DFT results

cation-terminated In0.5Ga0.5As(001)/Al2O3 heterostructure, Ga atom (bonded to 4 As at 2.47 to 2.48 Å; 9.3 Å into the In0.5Ga0.5As from the interface) in a stack / HSE06 ΔSCF (remark: atoms' shifts narrowly missed their lab check; one small model of the interface; the alloy is an ordered stand-in) / Ga 2p binding energy shift relative to the average inside the In0.5Ga0.5As layer: 0.00 eV